Simulation summary

compound, case, functional, remark, log10(R_W(110)/R_Si3N4) for uptake at 150 °C, log10(R_W(110)/R_Si3N4) for uptake at 250 °C, log10(R_W(110)/R_Si3N4) for uptake at 350 °C
bare W(110) surface versus an amorphous Si3N4 surface with 4.3 NH2 per nm² and 4.3 NH per nm², "initial uptake of tetrakis(dimethylamido)molybdenum after the inhibitor acetic acid (100 Pa; a full layer wherever it stays), precursor at 10 Pa", transition-state theory on r2SCAN+rVV10 (no better than guessing on published processes), "this method missed its lab check on sticking probabilities; first steps on ideal surfaces, not a film's selectivity; one patch of a glass that a learned potential made; the reference surface relaxed to a lower form; the slab has a lower form; this approach missed its lab check on selectivity; uptake on Si3N4 may be too low; uptake on W(110) is rough", -38.2, -31.6, -27.0